When the gas-phase reaction ZnH(iBu) → ZnH + iBu is calculated with PBE0-D3(BJ), the length of the Zn-C bond to the dissociating ligand before dissociation is 1.944 Å, the summed Wiberg-Mayer bond order to the departing ligand is 0.50, the compliance-based force constant of the bond that breaks is 214 N/m, the q_Bader(LG), reactant (LG = leaving group) is -0.39 e and the ΔE_elec for dissociation into unrelaxed fragments is 329 kJ/mol.
When the gas-phase reaction ZnMe(CH2tBu) → ZnMe + CH2tBu is calculated with PBE0-D3(BJ), the length of the Zn-C bond to the dissociating ligand before dissociation is 1.941 Å, the summed Wiberg-Mayer bond order to the departing ligand is 0.54, the compliance-based force constant of the bond that breaks is 218 N/m, the q_Bader(LG), reactant (LG = leaving group) is -0.40 e and the ΔE_elec for dissociation into unrelaxed fragments is 331 kJ/mol.
We ran PBE0-D3(BJ) on the gas-phase reaction Zn(CH2Ph)Cl → ZnCl + CH2Ph and found that its length of the Zn-C bond to the dissociating ligand before dissociation is 1.930 Å, its summed Wiberg-Mayer bond order to the departing ligand is 0.61, its compliance-based force constant of the bond that breaks is 220 N/m, its q_Bader(LG), reactant (LG = leaving group) is -0.33 e and its ΔE_elec for dissociation into unrelaxed fragments is 303 kJ/mol.